First-principles data

crystal, symmetry, system, theory, remark, density of states within about 0.4 eV of the Fermi energy [states/eV per atom], spin polarisation of the electronic states near the Fermi level [%], total spin moment ms of the cell [μ_B], largest local spin magnetic moment μ_spin [μ_B]
Co4Pt3Pd, No. 123, "Ga dopant on a Co site (next to 4 Co, 4 Pd and 4 Pt), Ga doping level: 25%", HSE06, doubtful: the cell isn't fully relaxed, 0.389, -49.76, 7.84, 2.470